Calculations on TiN(100) with W in place of one N atom 2.1 Å below the surface (structural relaxation displaces tungsten from the site) with rev-vdW-DF2 (remark: this method missed its lab check on pure metals; run without spin, though it may be magnetic; metastable, as a structure with a displaced host atom lies over 1 eV lower) yield an energy to substitute W for N, with W from W(s) and N released as gaseous NH3 minus 3/2 H2 of 11.39 eV and an energy change on moving the impurity to this site from an equivalent site 4.3 Å below the surface of 0.31 eV.
With rev-vdW-DF2, we obtain for Pd in place of one Si atom 0.6 Å below the Co/Si-terminated CoSi(100) surface (remark: this method missed its lab check on pure metals; the clean slab may be magnetic) a substitution energy of Pd for Si relative to bulk Pd and bulk Si of 1.62 eV.
Calculations on zinc replacing one silicon atom in the outermost layer of the (0001) surface of Ti5Si3 terminated by silicon and titanium with BEEF-vdW on rescaled rev-vdW-DF2 geometries (remark: the same calculation in rev-vdW-DF2 missed its lab check on pure metals) yield a substitution energy of Zn for Si relative to bulk Zn and bulk Si of 1.41 eV and an energy change on moving the impurity to this site from an equivalent site 5.1 Å below the surface of -0.46 eV.
With rev-vdW-DF2, we obtain for Rh in place of one W atom 1.5 Å below the W(100) surface (remark: this method missed its lab check on pure metals) a substitution energy of Rh for W relative to bulk Rh and bulk W of 0.84 eV and an energy change on moving the impurity to this site from an equivalent site 4.6 Å below the surface of 0.16 eV.
Calculations on substitutional Nb on the Ni site 4.4 Å below the Ni-terminated δ-Ni2Si(100) surface (unit cell with b < a < c) with rev-vdW-DF2 (remark: this method missed its lab check on pure metals; the clean slab may be magnetic) yield a Nb-on-Ni substitutional formation energy E_form with chemical potentials from the elemental solids (Ni ferromagnetic) of 0.86 eV.
With rev-vdW-DF2, we obtain for the Sb_Mo defect 0.7 Å below the Mo(111) surface (structural relaxation displaces antimony from the site) (remark: this method missed its lab check on pure metals) a reaction energy of Sb-for-Mo substitution by SbH3 gas, with 3/2 H2(g) and solid Mo as by-products of -2.18 eV and an energy change on moving the impurity to this site from an equivalent site 5.2 Å below the surface of -1.88 eV.
With r²SCAN, we obtain for substitutional Hf on the Ti site in amorphous TiSi (unweighted average over sites) (remark: not checked against measurements; a learned potential made the glass) a formation energy of the substitutional atom, bulk Hf and Ti references of 0.05 eV.
Calculations on substitutional Y on the Ni site in amorphous Ni50Ta50 (unweighted average over sites) with r²SCAN (remark: not checked against measurements; a learned potential made the glass; only 2 sites gave a value) yield a formation energy of the substitutional atom, bulk Y and Ni references of 2.60 eV.